First-principles data

Q: What does r2SCAN+rVV10 give for CmI3 (R-3, rhombohedral)?
A: The Cm 6d orbital occupancy per atom is 1.9, the Cm 5f orbital occupancy per atom is 7.2, the centroid of the occupied Cm 5f PDOS (VBM set to zero) is -2.55 eV, the 5p-projected electron count per I site in the occupied bands is 5.2 and the occupied I 5p band centre relative to the VBM is -1.35 eV.

Q: What does r²SCAN give for YAgZn2 (Cmcm, orthorhombic)?
A: The 4d-projected electron count per Y site in the occupied bands is 2.5, the normalized first moment of the occupied Y 4d projected density of states about EF is -2.04 eV, the 4d-projected electron count per Ag site in the occupied bands is 9.8, the normalized first moment of the occupied Ag 4d projected density of states about EF is -5.28 eV, the 3d-projected electron count per Zn site in the occupied bands is 10 and the normalized first moment of the occupied Zn 3d projected density of states about EF is -7.37 eV.

Q: What does r2SCAN+rVV10 give for Fr3GeS3 (C2/m)?
A: The 4s-projected electron count per Ge site in the occupied bands is 1.3, the occupied Ge 4s band centre relative to the VBM is -9.06 eV, the 4p-projected electron count per Ge site in the occupied bands is 2.3, the 3p-projected electron count per S site in the occupied bands is 5.0 and the occupied S 3p band centre relative to the VBM is -1.53 eV.

Q: What does r²SCAN give for LaMgPdSn2 (I-4m2)?
A: The 5d-projected electron count per La site in the occupied bands is 2.2, the normalized first moment of the occupied La 5d projected density of states about EF is -2.11 eV, the 4f-projected electron count per La site in the occupied bands is 0.1, the normalized first moment of the occupied La 4f projected density of states about EF is -1.55 eV, the 4d-projected electron count per Pd site in the occupied bands is 9.4 and the normalized first moment of the occupied Pd 4d projected density of states about EF is -3.05 eV.

Task: estimate the r²SCAN result for RuPt2Sn4 (R-3m, rhombohedral).
Answer: 5p-projected electron count per Sn site in the occupied bands 2.4 and normalized first moment of the occupied Sn 5p projected density of states about EF -3.65 eV

Task: estimate the r²SCAN result for SrPt2Sn2 (P2_1/m, monoclinic).
Answer: 5d-projected electron count per Pt site in the occupied bands 9.2, normalized first moment of the occupied Pt 5d projected density of states about EF -3.43 eV, 5s-projected electron count per Sn site in the occupied bands 1.5, normalized first moment of the occupied Sn 5s projected density of states about EF -7.72 eV, 5p-projected electron count per Sn site in the occupied bands 2.9 and normalized first moment of the occupied Sn 5p projected density of states about EF -3.30 eV

Q: What does r²SCAN give for tetragonal Gd2Mo3O12?
A: The 5d-projected electron count per Gd site in the occupied bands is 1.1, the occupied Gd 5d band centre relative to the VBM is -2.67 eV, the 4f-projected electron count per Gd site in the occupied bands is 7.0, the occupied Gd 4f band centre relative to the VBM is -1.98 eV, the 4d-projected electron count per Mo site in the occupied bands is 3.4 and the occupied Mo 4d band centre relative to the VBM is -3.51 eV.

Task: estimate the r²SCAN result for Ca2Au15In2 (R-3m, rhombohedral).
Answer: 5d-projected electron count per Au site in the occupied bands 9.8, normalized first moment of the occupied Au 5d projected density of states about EF -4.54 eV, 5s-projected electron count per In site in the occupied bands 1.5, normalized first moment of the occupied In 5s projected density of states about EF -5.29 eV, 5p-projected electron count per In site in the occupied bands 2.3 and normalized first moment of the occupied In 5p projected density of states about EF -3.69 eV

Task: estimate the r²SCAN result for Hf2RuPd (Fm-3m, cubic).
Answer: 5d-projected electron count per Hf site in the occupied bands 2.9, normalized first moment of the occupied Hf 5d projected density of states about EF -2.99 eV, 4d-projected electron count per Ru site in the occupied bands 7.4, normalized first moment of the occupied Ru 4d projected density of states about EF -2.79 eV, 4d-projected electron count per Pd site in the occupied bands 9.2 and normalized first moment of the occupied Pd 4d projected density of states about EF -4.23 eV

Q: What does r²SCAN give for CaIrGeSi2 (I4mm, tetragonal)?
A: The 3p-projected electron count per Si site in the occupied bands is 2.8 and the normalized first moment of the occupied Si 3p projected density of states about EF is -4.05 eV.

Q: What does r²SCAN give for La11Ni4Si6 (C2/m, monoclinic)?
A: The 3p-projected electron count per Si site in the occupied bands is 3.1 and the normalized first moment of the occupied Si 3p projected density of states about EF is -1.70 eV.

Q: What does r2SCAN+rVV10 give for USn2F8 (C2/m, monoclinic)?
A: The 6d-projected electron count per U site in the occupied bands is 1.1, the occupied U 6d band centre relative to the VBM is -6.51 eV, the 5f-projected electron count per U site in the occupied bands is 2.7, the occupied U 5f band centre relative to the VBM is -1.17 eV, the 5s-projected electron count per Sn site in the occupied bands is 1.8 and the occupied Sn 5s band centre relative to the VBM is -4.55 eV.

Q: What does r²SCAN give for Ba2Ag2Au3 (Cmcm, orthorhombic)?
A: The 5p-projected electron count per Ba site in the occupied bands is 6.0, the normalized first moment of the occupied Ba 5p projected density of states about EF is -14.00 eV, the 4d-projected electron count per Ag site in the occupied bands is 9.9, the normalized first moment of the occupied Ag 4d projected density of states about EF is -4.64 eV, the 5d-projected electron count per Au site in the occupied bands is 9.8 and the normalized first moment of the occupied Au 5d projected density of states about EF is -4.46 eV.

Task: estimate the r²SCAN result for Ca4La2As3O2 (I4/mmm, tetragonal).
Answer: 4p-projected electron count per As site in the occupied bands 4.5, normalized first moment of the occupied As 4p projected density of states about EF -2.82 eV, 2p-projected electron count per O site in the occupied bands 5.2 and normalized first moment of the occupied O 2p projected density of states about EF -5.12 eV

Task: estimate the r²SCAN result for Sc4AuAlC2 (P-6m2).
Answer: 3d-projected electron count per Sc site in the occupied bands 1.7, 5d-projected electron count per Au site in the occupied bands 9.7, normalized first moment of the occupied Au 5d projected density of states about EF -4.98 eV, 3p-projected electron count per Al site in the occupied bands 2.3, normalized first moment of the occupied Al 3p projected density of states about EF -1.67 eV and 2p-projected electron count per C site in the occupied bands 3.5

Q: What does r²SCAN give for Mg4Pd9Al24 (P-1, triclinic)?
A: The 4d-projected electron count per Pd site in the occupied bands is 9.3, the normalized first moment of the occupied Pd 4d projected density of states about EF is -4.56 eV, the 3p-projected electron count per Al site in the occupied bands is 2.3 and the normalized first moment of the occupied Al 3p projected density of states about EF is -3.70 eV.

Task: estimate the r2SCAN+U result for KScPuBr6 (P-31c).
Answer: 3p-projected electron count per K site in the occupied bands 6.0, occupied K 3p band centre relative to the VBM -15.47 eV, 3d-projected electron count per Sc site in the occupied bands 1.6, 6d-projected electron count per Pu site in the occupied bands 1.4, 5f-projected electron count per Pu site in the occupied bands 5.8 and occupied Pu 5f band centre relative to the VBM -0.77 eV

Task: estimate the r2SCAN+rVV10 result for NiPaSn2S5 (Cmc2_1, orthorhombic).
Answer: 3d-projected electron count per Ni site in the occupied bands 8.7, occupied Ni 3d band centre relative to the VBM -1.90 eV, 6d-projected electron count per Pa site in the occupied bands 2.8, 5f-projected electron count per Pa site in the occupied bands 1.7, occupied Pa 5f band centre relative to the VBM -2.13 eV and 5s-projected electron count per Sn site in the occupied bands 1.8

Task: estimate the r2SCAN+rVV10 result for Tl3YSn2Se6 (C2/m, monoclinic).
Answer: 5p-projected electron count per Sn site in the occupied bands 1.9, 4p-projected electron count per Se site in the occupied bands 4.5 and normalized first moment of the occupied Se 4p projected density of states about EF -2.81 eV

Task: estimate the r²SCAN result for ThCu4Au (F-43m, cubic).
Answer: 5d-projected electron count per Au site in the occupied bands 9.5 and normalized first moment of the occupied Au 5d projected density of states about EF -5.05 eV

Task: estimate the r2SCAN+rVV10 result for C13H7F6N5 (C2/c).
Answer: 2p-projected electron count per C site in the occupied bands 2.5, occupied C 2p band centre relative to the VBM -5.18 eV, 1s-projected electron count per H site in the occupied bands 0.7, occupied H 1s band centre relative to the VBM -6.19 eV, 2p-projected electron count per N site in the occupied bands 3.2 and occupied N 2p band centre relative to the VBM -4.43 eV

Q: What does r²SCAN give for LaNi4CuGa2 (R-3m, rhombohedral)?
A: The 5d-projected electron count per La site in the occupied bands is 2.3, the normalized first moment of the occupied La 5d projected density of states about EF is -1.98 eV, the 4f-projected electron count per La site in the occupied bands is 0.2, the normalized first moment of the occupied La 4f projected density of states about EF is -1.38 eV, the 3d-projected electron count per Ni site in the occupied bands is 8.9 and the normalized first moment of the occupied Ni 3d projected density of states about EF is -1.84 eV.

Q: What does r²SCAN give for K2ZrV2O8 (P-3, trigonal)?
A: The 3p-projected electron count per K site in the occupied bands is 6.0, the occupied K 3p band centre relative to the VBM is -11.20 eV, the 4d-projected electron count per Zr site in the occupied bands is 1.7, the occupied Zr 4d band centre relative to the VBM is -2.86 eV, the 3d-projected electron count per V site in the occupied bands is 3.0 and the occupied V 3d band centre relative to the VBM is -2.73 eV.

Task: estimate the r²SCAN result for Sr2MgPd3Sn4 (P-4m2, tetragonal).
Answer: 4d-projected electron count per Pd site in the occupied bands 9.4, normalized first moment of the occupied Pd 4d projected density of states about EF -3.15 eV, 5s-projected electron count per Sn site in the occupied bands 1.5, normalized first moment of the occupied Sn 5s projected density of states about EF -7.38 eV, 5p-projected electron count per Sn site in the occupied bands 3.2 and normalized first moment of the occupied Sn 5p projected density of states about EF -2.44 eV